First-principles data

Calculations on outward diffusion of N at the Ru(0001) surface (the most weakly bound atom of an adsorbed layer of 10.5 N atoms/nm² (6 per cell), with the others left on the surface, from its most stable site 2.15 to 4.3 Å deep to that up to 2.15 Å deep) with rev-vdW-DF2 (remark: not checked against measurements) yield an overall electronic energy barrier (w/o ZPVE) of 1.15 eV, a shift in activation energy due to zero-point vibrations of 0 eV and a pre-exponential factor at 300 °C of 5.9e+12 s⁻¹. Calculations on the Ag–Sn pair (neutral atoms, isolated) (lowest electronic state found, unrestricted calculation) with scalar-relativistic r²SCAN yield a net number of unpaired electrons at 0.35 Å of 3, a net number of unpaired electrons at 0.4 Å of 1, a net number of unpaired electrons at 0.45 Å of 1, a net number of unpaired electrons at 0.6 Å of 1, a net number of unpaired electrons at 0.7 Å of 1 and a net number of unpaired electrons at 0.8 Å of 1.